First-principles data

At the r²SCAN+rVV10 level, triclinic C12H8O4N2 (space group P-1) shows a calculated minimum vertical gap between the valence and conduction bands of 2.67 eV.